Within PBEsol, In2Al5Sb7 (space group R3m) is found to have a lowest optical phonon at the zone centre (negative if imaginary) of 24.28 cm⁻¹.
Within SevenNet-0 (machine-learned potential), CaLa2InS (space group P4/mmm, #123) is found to have a lowest optical phonon at the zone centre (negative if imaginary) of 33.14 cm⁻¹.
Within PET-OMat-S+D3(BJ) (machine-learned potential), ScSb3SeTe5 (space group Pm, #6) is found to have a lowest optical phonon at the zone centre (negative if imaginary) of 43.21 cm⁻¹.
Li2HgSiS2Se2 (space group C2, #5) was studied in B3LYP+SOC, where its lowest optical phonon at the zone centre (negative if imaginary) equals 50.33 cm⁻¹.
B2 AuMg (space group Pm-3m, #221) ((001) biaxial strain, ε∥ = +2.25%, ε⊥ = 0) was studied in MACE-MPA-0 (machine-learned potential), where its lowest optical phonon at the zone centre (negative if imaginary) equals 162.5 cm⁻¹.
Within PBEsol, MgScPt (space group Cmcm, #63) ((001) biaxial strain, ε = -1.5%) is found to have a lowest optical phonon at the zone centre (negative if imaginary) of 63.74 cm⁻¹.
ordered CuS0.25Se0.25Te0.5 (space group P3m1, #156) was studied in PBEsol, where its lowest optical phonon at the zone centre (negative if imaginary) equals 32.22 cm⁻¹.
NbRuIrCo (space group Pmmm, #47) was studied in optB88-vdW, where its lowest optical phonon at the zone centre (negative if imaginary) equals 129.8 cm⁻¹.
Within PET-OMAD-S (machine-learned potential), Ba2Cu (space group P-3m1) is found to have a lowest optical phonon at the zone centre (negative if imaginary) of 33.35 cm⁻¹.
Within r²SCAN, Pb5C2Ge3 (space group R3m, #160) (pressure: 4 GPa) is found to have a lowest optical phonon at the zone centre (negative if imaginary) of 21.91 cm⁻¹.
TaMo5 (space group Cmmm, #65) ((001) biaxial strain, ε∥ = +2%, ε⊥ = 0) was studied in HSE06, where its lowest optical phonon at the zone centre (negative if imaginary) equals 151.3 cm⁻¹.
Within PBEsol, Ca2CdAsSb (space group Cmc21) (on the lattice of Ca2MgAsSb) is found to have a lowest optical phonon at the zone centre (negative if imaginary) of 52.54 cm⁻¹.